Computed values

Task: estimate the r2SCAN meta-GGA result for an O atom (bonded to 1 Ga and 3 Zn; 3.56 Å from the defect) at interstitial H (charge +1; as a hydroxyl; nearest metals Zn at 2.3 Å, Zn at 2.3 Å, Zn at 2.4 Å, Zn at 2.6 Å and Zn at 2.9 Å) in non-crystalline Ga-Zn oxide of metal composition Ga:Zn = 1:5 (remark: not checked against measurements; a learned potential made the glass; without the cell's charged background, about 0.2 eV higher per unit of positive charge; with the core hole its sign may differ).
Answer: initial-state O 1s core-level binding energy shift relative to the O average in the defect-free film 0.45 eV and initial-state ΔBE(O 1s) vs. the same atom without the defect 0.15 eV

Task: estimate the detailed balance with unit sticking on r2SCAN+rVV10//rev-vdW-DF2 result for Al(N(CH3)2)2(Me-amd) adsorbed on Al/Cu-terminated η2-CuAl(001) (axes b < c < a) (Me-amd: N,N'-dimethylacetamidinate) (remark: the same calculation in rev-vdW-DF2 missed its lab check on binding energies).
Answer: log10 of the thermal desorption rate constant k_des in s⁻¹ at 200 °C -11.7, log10 of the thermal desorption rate constant k_des in s⁻¹ at 300 °C -5.7 and log10 of the thermal desorption rate constant k_des in s⁻¹ at 400 °C -1.5